DFT results

At the r2SCAN+rVV10 level, a-Hf₂₁.₅Ta₁₀.₁O₆₈.₄ (remark: a learned potential made the glass) shows an electronic dielectric constant of 4.47 and a static relative permittivity of 20.4.

At the r2SCAN+rVV10 level, a-Si₂₁.₄Al₁₀.₅Ge₃.₂O₆₄.₉ (remark: a learned potential made the glass) shows a vibrational specific heat (harmonic, T = 100 K) of 0.253 J/g·K, a vibrational specific heat (harmonic, T = 150 K) of 0.400 J/g·K, a vibrational specific heat (harmonic, T = 200 K) of 0.524 J/g·K, a vibrational specific heat (harmonic, T = 250 K) of 0.627 J/g·K, a vibrational specific heat (harmonic, T = 300 K) of 0.712 J/g·K and a vibrational specific heat (harmonic, T = 400 K) of 0.840 J/g·K.